Simulation summary

hexagonal ordered GaSe0.5S0.5 (space group P-6m2, no. 187), P on the S site (PS), 25% P-doped | rev-vdW-DF2 | calculated E_gap (HOMO-LUMO): 0.000 eV
monoclinic Bi2Sb2SeTe5(0 1 0) (space group Cm, no. 8), 6.4 Å slab | DFT-PBEsol | E_vac − E_F: 4.65 eV
orthorhombic Tl2Ga2Se2TeS (space group Fmm2, no. 42) | HSEsol | calculated band gap: 0.68 eV
rock salt YSe, S on the Se site (SSe), 1 of 16 replaced | DFT (r2SCAN) | lattice parameter a: 5.747 Å | average distance from the impurity site to the 6 nearest atoms: 2.734 Å | change in average atomic volume: -0.629 %
monoclinic Ga2AlNAs2 (space group Pm, no. 6), neutral Al self-interstitial (Al_i), 24-atom host supercell | DFT (r2SCAN) | max. displacement of host atoms: 1.089 Å
tetragonal Cu3Se2(1 0 0) (space group P-42_1m, no. 113), 6.4 Å slab | DFT-PBE | γ_surf: 0.89 J/m^2
trigonal SnGe6C (space group P3m1, no. 156), neutral Ge-site vacancy (VGe) (site 6 of 6), 32-atom host supercell | GFN1-xTB (tight binding) | density of states within about 0.4 eV of the Fermi energy: 0.195 states/eV per atom
TiMoSi2 (space group Pmn21), Zr substituting for Ti, 25% Zr | DFT (r2SCAN) | lattice parameter a: 3.965 Å | lattice parameter b: 6.126 Å | lattice parameter c: 4.880 Å | average distance from the impurity site to the 7 nearest atoms: 2.713 Å | change in average atomic volume: 2.714 %
B1 HfN(0 0 1), 11.3 Å slab | DFT-PBE | E_vac − E_F: 2.23 eV [experimental value: HfN (Fm-3m): work function 3.7 eV]
orthorhombic Hf3AlN (space group Cmcm, no. 63) | DFT (r2SCAN) | density of states within about 0.4 eV of the Fermi energy: 0.458 states/eV per atom
hexagonal Ta2V3Si (space group P6_3/mmc, no. 194) | PET-MAD-S 1.6 (machine-learned potential) | atomic volume: 14.7 Å^3/atom
rhombohedral Ti2NbTa2C5 (space group R3m, no. 160) | DFT (LDA) | density of states within about 0.4 eV of the Fermi energy: 0.311 states/eV per atom